Mo3InSe3(0001) surface (P63/m, No. 176), 11.2 Å thick / RPBE / E_vac − EF 4.12 eV
C49 ZrSi2(001) surface, 11.0 Å thick / r2SCAN / E_vac − EF 4.30 eV; vs lab value: ZrSi2 (Cmcm): work function 3.95 eV
Si2CGe(11-20) surface (P3m1, No. 156), 3.4 Å thick / PBEsol / E_vac − EF 4.53 eV
GdSb, film with its surfaces parallel to the (001) planes, ca. 9 Å thick, outermost gadolinium exchanged for lanthanum / LDA (remark: doubtful) / E_vac − EF 3.59 eV
FeB-type YNi(010) surface (Pnma, No. 62), 8.2 Å thick / PBE / E_vac − EF 3.39 eV
TaAs(100) surface (I41md, No. 109), 6.9 Å thick / PBE / E_vac − EF 4.76 eV
VSe2, Nb substituting for V in a sheet, under +1.5% of biaxial strain in its plane, 25% Nb / r2SCAN (remark: not the ground state; doubtful) / E_vac − EF 5.09 eV
α-Ta2C(10-10) surface, 5.4 Å thick / PBEsol / E_vac − EF 3.77 eV
PtPdSe4(010) surface (P21/c, No. 14), 5.8 Å thick / PBEsol / E_vac − EF 4.99 eV
C40 NbSi2(0001) surface, 10.9 Å thick / LDA / E_vac − EF 4.32 eV; vs lab value: NbSi2 (P6222): work function 4.19 eV (298 K)
ordered Zr0.5Ti0.5Si(010) surface (P21/m, No. 11), 7.4 Å thick / r2SCAN / E_vac − EF 3.72 eV
t-Te(10-11) surface, 5.3 Å thick / HSE06 / E_vac − EF 5.41 eV; vs lab value: Te (P3121): work function 4.73 eV (approximate, photoelectric threshold)